1. CaF2, (111)-oriented film, about 13 Å thick, with hydrogen in place of the outermost fluorine: HSE06@PBE calculated smallest direct gap 6.393 eV
2. Zn2AsBr(11-20) surface in R3m, #160, 4.0 Å thick: HSE06 calculated smallest direct gap 3.618 eV
3. Sc2InN3(10-10) surface in P-3m1, #164, 8.4 Å thick: HSE06 calculated smallest direct gap 0.865 eV
4. GeSiO4 in P21/c, (001) surface, 9.4 Å film: PBE+D3 calculated smallest direct gap 2.488 eV
5. ordered ZnS0.75Se0.25(010) surface in Cm, #8, 3.8 Å thick: LDA calculated smallest direct gap 3.090 eV
6. B2Te5 in I4/m, (100) surface, 16.0 Å film: PBE+D3(BJ) calculated smallest direct gap 0.715 eV
7. ordered AlP0.25As0.75(010) surface in Cm, #8, 8.0 Å thick: HSE06@PBE calculated smallest direct gap 2.218 eV
8. cubic KBH4 in F-43m, #216: HSE06 calculated smallest direct gap 7.692 eV
9. LiAlS2 in P3m1, (11-20) surface, 11.3 Å film: HSE06@PBE calculated smallest direct gap 3.533 eV
10. Ba2CaF6 in P-3m1, #164: HSE06@PBE calculated smallest direct gap 8.747 eV
11. ZnAs(100) surface in Pbca, #61, 8.6 Å thick: PBEsol+U calculated smallest direct gap 0.888 eV
12. PbZnS2 in R3m, #160: WC calculated smallest direct gap 1.487 eV